First-principles data

optB88-vdW//rev-vdW-DF2 run on cleavage of oxygen from surface-bound MoOCl3, with MoCl3 and O both staying adsorbed, on Mo3Si(110) terminated by silicon (remark: the same calculation in rev-vdW-DF2 missed its lab check; the barrier may be too low, as DFT didn't follow the whole path) finished: forward barrier Ea,fwd, referenced to the adsorbed reactant = 0.64 eV, transition-state energy relative to the gas-phase reactant = -2.54 eV